Q: What does GFN1-xTB (tight binding) give for Ga3BP4 (P-4m2) (+0.75% biaxial strain in the (001) plane)?
A: The volume is 20.0 Å^3/atom.

Task: estimate the SevenNet-l3i5 (machine-learned potential) result for AgCuSi (silver copper silicide) (F-43m).
Answer: volume 16.7 Å^3/atom

Q: What does r²SCAN give for H2 K2 S1 (C2/c)?
A: The volume is 20.5 Å^3/atom.

Q: What does PET-OMat-S (machine-learned potential) give for LaAuZnAs2 (P3m1)?
A: The volume is 23.2 Å^3/atom.